At the r²SCAN+rVV10 level, isolated Pt(ads) on biaxially strained Ir(111) (ε = −1.5%, compressive) shows a nearest Ir neighbor distance at the minimum-energy binding site of 2.56 angstrom, an adatom z coordinate at its ground-state site, with the clean surface's topmost atom at z = 0 of 2.06 angstrom, a net Bader charge at the lowest-energy adsorption site of -0.14 e, an abs(μ_spin) on the adatom (Hirshfeld, lowest site) of 0.00 μ_B and a hcp-hollow energy minus fcc-hollow energy of 0.084 eV.